| formula | space group | case | method | remark | calculated band gap [eV] |
|---|---|---|---|---|---|
| In3GaO6 | R3 | under biaxial strain of -0.75% in the (0001) plane | HSE06@PBE | - | 3.04 |
| AlVAs2Br2 | I-4m2 | - | DFT (r2SCAN) | doubtful | 0.00 |
| cubic BSb | - | - | hybrid DFT (HSE06) | - | 1.28 |
| Mg3ZnO4 | C2/m | C2/m configuration, 42% heteroatomic pairs | DFT-LDA | - | 3.49 |
| SnGeO2 | Imma | - | hybrid DFT (HSE06) | - | 0.80 |
| AlBN2 | P3m1 | pressure: 3 GPa | PBE+D3(BJ) | - | 0.00 |
| SrCaTi2O6 | Cmcm | under biaxial strain of -2.25% in the (010) plane | DFT (PBEsol) | - | 2.27 |
| SnSi2O6 | C2 | under uniaxial strain of -1.5% in the [100] direction | DFT (PBEsol) | - | 3.35 |